the gas-phase reaction SiCl3(OtBu) → SiCl3 + OtBu by a collision-limit estimate on PBE0-D3(BJ) (remark: not checked against measurements) -> log10 of an upper bound on the high-pressure rate constant in s⁻¹ (200 °C) -31.7, log10 of an upper bound on the high-pressure rate constant in s⁻¹ (300 °C) -22.7, log10 of an upper bound on the high-pressure rate constant in s⁻¹ (400 °C) -16.4
gas-phase reaction AsH2(OtBu) → AsH2 + OtBu by a collision-limit estimate on ωB97M-V//PBE0-D3(BJ) (remark: not checked against measurements) -> log10 of an upper bound on the high-pressure rate constant in s⁻¹ (200 °C) -11.3, log10 of an upper bound on the high-pressure rate constant in s⁻¹ (300 °C) -6.1, log10 of an upper bound on the high-pressure rate constant in s⁻¹ (400 °C) -2.4
gas-phase reaction Ti(NMe2)3(OMe) → Ti(NMe2)3 + OMe by a collision-limit estimate on PBE0-D3(BJ) (remark: not checked against measurements) -> log10 of an upper bound on the high-pressure rate constant in s⁻¹ (200 °C) -27.8, log10 of an upper bound on the high-pressure rate constant in s⁻¹ (300 °C) -19.8, log10 of an upper bound on the high-pressure rate constant in s⁻¹ (400 °C) -14.1
gas-phase reaction Hf(iPr)(OMe)3 → Hf(OMe)3 + iPr by a collision-limit estimate on ωB97M(2)//PBE0-D3(BJ) (remark: not checked against measurements) -> log10 of an upper bound on the high-pressure rate constant in s⁻¹ (200 °C) -10.2, log10 of an upper bound on the high-pressure rate constant in s⁻¹ (300 °C) -4.7, log10 of an upper bound on the high-pressure rate constant in s⁻¹ (400 °C) -0.8
gas-phase reaction Sn(OH)2 → Sn(OH) + OH by a collision-limit estimate on ωB97M-V//PBE0-D3(BJ) (remark: not checked against measurements) -> log10 of an upper bound on the high-pressure rate constant in s⁻¹ (200 °C) -26.5, log10 of an upper bound on the high-pressure rate constant in s⁻¹ (300 °C) -18.9, log10 of an upper bound on the high-pressure rate constant in s⁻¹ (400 °C) -13.5
the gas-phase reaction InMe2(OiPr) → InMe2 + OiPr by a collision-limit estimate on PBE0-D3(BJ) (remark: not checked against measurements) -> log10 of an upper bound on the high-pressure rate constant in s⁻¹ (200 °C) -16.1, log10 of an upper bound on the high-pressure rate constant in s⁻¹ (300 °C) -9.9, log10 of an upper bound on the high-pressure rate constant in s⁻¹ (400 °C) -5.5
gas-phase reaction GeH2(OMe2) → GeH2 + Me2O by a collision-limit estimate on ωB97M(2)//PBE0-D3(BJ) (remark: not checked against measurements) -> log10 of an upper bound on the high-pressure rate constant in s⁻¹ (200 °C) 8.9, log10 of an upper bound on the high-pressure rate constant in s⁻¹ (300 °C) 10.3, log10 of an upper bound on the high-pressure rate constant in s⁻¹ (400 °C) 11.2
gas-phase reaction RuCl → Ru + Cl by a collision-limit estimate on PBE0-D3(BJ) (remark: not checked against measurements; spin-orbit coupling is treated only roughly) -> log10 of an upper bound on the high-pressure rate constant in s⁻¹ (200 °C) -23.1, log10 of an upper bound on the high-pressure rate constant in s⁻¹ (300 °C) -16.4, log10 of an upper bound on the high-pressure rate constant in s⁻¹ (400 °C) -11.8
the gas-phase reaction GaBr3(OMe2) → GaBr3 + Me2O by a collision-limit estimate on PBE0-D3(BJ) (remark: not checked against measurements) -> log10 of an upper bound on the high-pressure rate constant in s⁻¹ (200 °C) 8.3, log10 of an upper bound on the high-pressure rate constant in s⁻¹ (300 °C) 10.0, log10 of an upper bound on the high-pressure rate constant in s⁻¹ (400 °C) 11.2
gas-phase reaction P(iPr)Cl2 → PCl2 + iPr by a collision-limit estimate on CCSD(T)//PBE0-D3(BJ) (remark: not checked against measurements) -> log10 of an upper bound on the high-pressure rate constant in s⁻¹ (200 °C) -11.0, log10 of an upper bound on the high-pressure rate constant in s⁻¹ (300 °C) -5.7, log10 of an upper bound on the high-pressure rate constant in s⁻¹ (400 °C) -1.9
gas-phase reaction W(vtms)(CO)5 → W(vtms)(CO)4 + CO, vtms: vinyltrimethylsilane by a collision-limit estimate on ωB97M-V//PBE0-D3(BJ) (remark: not checked against measurements) -> log10 of an upper bound on the high-pressure rate constant in s⁻¹ (200 °C) 4.0, log10 of an upper bound on the high-pressure rate constant in s⁻¹ (300 °C) 6.4, log10 of an upper bound on the high-pressure rate constant in s⁻¹ (400 °C) 8.0
gas-phase reaction SnF4(NHMe2) → SnF4 + HNMe2 by a collision-limit estimate on r2SCAN-D4//PBE0-D3(BJ) (remark: not checked against measurements) -> log10 of an upper bound on the high-pressure rate constant in s⁻¹ (200 °C) 2.5, log10 of an upper bound on the high-pressure rate constant in s⁻¹ (300 °C) 5.3, log10 of an upper bound on the high-pressure rate constant in s⁻¹ (400 °C) 7.2
gas-phase reaction AlH2(NMe2) → AlH2 + NMe2 by a collision-limit estimate on ωB97M(2)//PBE0-D3(BJ) (remark: not checked against measurements) -> log10 of an upper bound on the high-pressure rate constant in s⁻¹ (200 °C) -25.6, log10 of an upper bound on the high-pressure rate constant in s⁻¹ (300 °C) -17.8, log10 of an upper bound on the high-pressure rate constant in s⁻¹ (400 °C) -12.4
gas-phase reaction BH3(NMe3) → BH3 + NMe3 by a collision-limit estimate on ωB97M-V//PBE0-D3(BJ) (remark: not checked against measurements) -> log10 of an upper bound on the high-pressure rate constant in s⁻¹ (200 °C) 1.4, log10 of an upper bound on the high-pressure rate constant in s⁻¹ (300 °C) 4.3, log10 of an upper bound on the high-pressure rate constant in s⁻¹ (400 °C) 6.4
gas-phase reaction La(mmp)3 → La(mmp)2 + mmp, mmp: 1-methoxy-2-methyl-2-propoxo by a collision-limit estimate on r2SCAN-D4//PBE0-D3(BJ) (remark: not checked against measurements; the functionals disagree widely) -> log10 of an upper bound on the high-pressure rate constant in s⁻¹ (200 °C) -33.2, log10 of an upper bound on the high-pressure rate constant in s⁻¹ (300 °C) -23.7, log10 of an upper bound on the high-pressure rate constant in s⁻¹ (400 °C) -17.1
gas-phase reaction TaCl3(OiPr)2 → TaCl3(OiPr) + OiPr by a collision-limit estimate on ωB97M(2)//PBE0-D3(BJ) (remark: not checked against measurements) -> log10 of an upper bound on the high-pressure rate constant in s⁻¹ (200 °C) -26.4, log10 of an upper bound on the high-pressure rate constant in s⁻¹ (300 °C) -18.2, log10 of an upper bound on the high-pressure rate constant in s⁻¹ (400 °C) -12.4